## Na at the Σ5 (310)/[001] symmetric tilt GB in body-centred cubic Mo, solute coverage of one atom per 0.78 nm²
RPBE results
remark: the same calculation in r2SCAN missed its lab check
E_seg,min (from a bulk Mo substitutional site, negative if bound): -0.62 eV